DFT results

Within r2SCAN, Y<sub>6</sub>Cu<sub>6</sub>TeSe<sub>2</sub> (space group P-62m, hexagonal) is found to have an E<sub>form</sub> of -0.89 eV per atom.

Within r2SCAN, As substituting for S in a sheet of YZnPS (1 in 8) (remark: doubtful) is found to have an ionisation energy of 6.15 eV.

Neutral Sn on the Pd site (site 1 of 3) in Sr<sub>2</sub>Pd<sub>4</sub>Sn<sub>3</sub>As (space group P-4m2, tetragonal) (30-atom supercell, elemental reference states) was studied in optPBE-vdW (remark: doubtful: it includes the strain energy of another functional's geometry), where its defect formation enthalpy ΔH<sub>f</sub> equals 1.20 eV.

TiIrCo<sub>4</sub> (space group F-43m, cubic) was studied in r2SCAN (remark: doubtful), where its second-order elastic constant C<sub>44</sub> equals 100.8 GPa, its maximum local spin moment equals 1.888 μ_B and its ν (Hill average) equals 0.315.

Ti<sub>6</sub>CuGa<sub>2</sub> (space group P-62m, hexagonal) was studied in r2SCAN, where its incompressibility equals 132 GPa.

The (11-20) surface of Ru<sub>5</sub>Pt (space group P-6m2, hexagonal) (d<sub>slab</sub> = 4.1 Å) was studied in r2SCAN, where its average nearest-neighbour interatomic distance equals 2.464 angstrom, its slab thickness d between the centres of the outermost atoms equals 2.793 angstrom and its shortest interatomic distance equals 2.415 angstrom.

Within PBEsol, In<sub>3</sub>Ga<sub>2</sub>Te<sub>3</sub>Se<sub>2</sub> (space group I4/mmm, tetragonal) is found to have an E<sub>form</sub> of -0.30 eV per atom.

Within PBEsol+U, the (10-10) surface of Sn2NiF6 (space group P-3) (10.1 Å film) (remark: doubtful: it includes the strain energy of another functional's geometry) is found to have an E<sub>surf</sub> of 0.44 J/m2.

Within r2SCAN, the (010) surface of Pd<sub>2</sub>Ni<sub>3</sub>GeSi<sub>3</sub> (space group Amm2, orthorhombic) (d<sub>slab</sub> = 10.7 Å) is found to have a WF of 4.78 eV.

Neutral N at an interstitial site in Pd<sub>6</sub>InSb (space group P-6m2, hexagonal) (24-atom supercell, elemental reference states) was studied in rev-vdW-DF2 (remark: doubtful: it includes the strain energy of another functional's geometry), where its defect formation enthalpy ΔH<sub>f</sub> equals 2.82 eV.

Within r2SCAN+D3(BJ)-ATM, a 2D form of TaTi<sub>2</sub>Sn<sub>2</sub>Se<sub>10</sub> (space group C2/m, monoclinic) (1 ML) (remark: doubtful: the cells may differ in a second way, such as a distortion that only some of them made, so their differences needn't come from the stated change) is found to have a density of states within about 0.2 eV of the Fermi energy of 0.316 states/eV per atom.

The (10-10) surface of AgCrTe2 (space group R-3m) (3.4 Å film) was studied in HSE06, where its calculated band gap E<sub>g</sub> equals 0.00 eV.

The (001) surface of Fe<sub>3</sub>Co<sub>2</sub>Ni<sub>7</sub> (space group C2, monoclinic) (d<sub>slab</sub> = 12.1 Å) was studied in MEAM (force field), where its E<sub>surf</sub> equals 1.92 J/m2.

The (010) surface of La<sub>6</sub>C<sub>2</sub>N (space group C2/m, monoclinic) (d<sub>slab</sub> = 3.6 Å) was studied in PBEsol, where its average nearest-neighbour interatomic distance equals 2.319 angstrom, its slab thickness d between the centres of the outermost atoms equals 2.386 angstrom and its shortest interatomic distance equals 2.303 angstrom.

Within PET-MAD-S 1.6 (machine-learned potential), Ca<sub>5</sub>Ga (space group P4/mmm, tetragonal) is found to have an E<sub>form</sub> of -0.16 eV per atom.

Within r2SCAN, the (001) surface of K<sub>2</sub>CdGeSe<sub>4</sub> (space group I-42m, tetragonal) (d<sub>slab</sub> = 13.6 Å) is found to have an E<sub>surf</sub> of 0.74 J/m2.

Within MACE-MPA-0 (machine-learned potential), a Mn atom occupying a Zr lattice site (site 1 of 3) in Zr<sub>6</sub>NbC<sub>7</sub> (space group R-3m, rhombohedral) (substituted fraction x = 1/18) is found to have a substitutional energy of 3.44 eV.

Within optB88-vdW, a Pb atom occupying a Ti lattice site in ZrTiTa<sub>2</sub>N<sub>4</sub> (space group Pmm2, orthorhombic) (substituted fraction x = 1/4) is found to have a density of states within about 0.4 eV of the Fermi energy of 0.368 states/eV per atom.

A neutral Se vacancy in CdZn<sub>2</sub>S<sub>2</sub>Se (space group R3m, rhombohedral) (24 atoms/cell) was studied in r2SCAN+D4, where its calculated widest DOS gap near the Fermi level E<sub>F</sub> equals 1.806 eV and its calculated gap between the highest occupied and lowest unoccupied levels equals 1.806 eV.

The (10-10) surface of Ti<sub>2</sub>PtAl<sub>3</sub> (space group P6<sub>3</sub>/mmc, hexagonal) (d<sub>slab</sub> = 8.9 Å) was studied in HSE06, where its density of states within about 0.2 eV of the Fermi energy equals 0.393 states/eV per atom, its degree of spin polarisation around E<sub>F</sub> equals -9.99 % and its maximum local spin moment equals 1.116 μ_B.

Within PET-OMat-S (machine-learned potential), the (100) surface of TaIrZn2 (space group I-4m2) (4.2 Å film) is found to have an E<sub>surf</sub> of 1.60 J/m2.

InAl2Ga2Sb5 (space group Imm2) was studied in MGGAC, where its strong optical absorption onset E<sub>onset</sub> at 10 μm⁻¹ equals 2.498 eV, its reflectivity at 589 nm equals 33.56 %, its real refractive index (589 nm) equals 3.747, its extinction coefficient at 589 nm equals 0.152, its real refractive index (193 nm) equals 0.977 and its extinction coefficient at 193 nm equals 2.391.

Within HSE06, a neutral vanadium vacancy in ordered VW<sub>2.5</sub>Mo<sub>2.5</sub> (space group C2/m, monoclinic) (36 atoms/cell) is found to have a density of states within about 0.4 eV of the Fermi energy of 0.415 states/eV per atom.

A 2D form of Sn<sub>2</sub>PtSe<sub>6</sub> (space group R-3, rhombohedral) (1 ML) was studied in LDA, where its ionisation energy equals 6.19 eV.